First-principles data

r2SCAN, for the best-conducting or the mean polarisation run on V6Cr5Al (space group Immm) (remark: above a zero of ε1 at 1.20 eV that is too damped to count) finished: energy of the first plasmon for the polarisation of highest conductivity or averaged over polarisations = 17.20 eV
r2SCAN+rVV10, for the best-conducting or the mean polarisation run on Fe7Co (space group Im-3m) (remark: above a zero of ε1 at 2.06 eV that is too damped to count) finished: energy of the first plasmon for the polarisation of highest conductivity or averaged over polarisations = 7.10 eV
r2SCAN+rVV10, for the best-conducting or the mean polarisation run on Y4C5 (space group Pbam) (remark: above a zero of ε1 at 1.51 eV that is too damped to count) finished: energy of the first plasmon for the polarisation of highest conductivity or averaged over polarisations = 12.69 eV
r2SCAN, for the best-conducting or the mean polarisation run on CCdTi₂ MAX phase (remark: above a zero of ε1 at 1.41 eV that is too damped to count) finished: energy of the first plasmon for the polarisation of highest conductivity or averaged over polarisations = 12.45 eV